First-principles data

LaYTa2O8 in P2, -0.8% uniaxial strain along [001]; DFT (PBEsol); first-shell Y bond distance (max.): 2.573 Å; ⟨ε⊥⟩: 0.279 %
Mn2PtNi in Pmmm, +1.5% biaxial strain in the (001) plane; RPBE (remark: doubtful); atomic volume: 12.6 Å³ per atom
MnPtGa2 in Fm-3m, on the lattice of MnCoGa2; rSCAN (remark: doubtful); D(E) averaged from about 0.2 eV below to about 0.2 eV above EF: 0.941 states/eV per atom; spin polarisation in the vicinity of the Fermi level: -53.07 %
zinc-blende InP in F-43m, +2% biaxial strain in the (001) plane; HSE06@PBE; computed direct band gap: 0.809 eV [observed: unstrained InP (zincblende, F-43m): band gap 1.42 eV (direct)]
ordered ZnZr0.5Ti0.5O3 in C2/m; DFT (PBE); atomic volume: 12.8 Å³ per atom
ordered In0.5Sc0.5N in P3m1; vdW-DF; electron band mass: 0.22 m₀
ordered Zr0.125Ti0.875Si in Pmmm, +1% uniaxial strain along [100]; DFT (PBEsol); a-axis lattice constant: 4.201 Å; lattice constant b: 7.296 Å; unit-cell edge length c: 7.618 Å; mass per unit volume: 4.630 g cm⁻³; nearest-neighbor distance averaged over all atoms: 2.608 Å; minimum first-shell coordination distance d_min of Si: 2.574 Å
MoS2, freestanding sheet, +3% biaxial strain in its plane; non-SCC DFTB+LJ (tight binding); lowest Γ-point phonon frequency excluding acoustic modes (imaginary reported as negative): 478.0 1/cm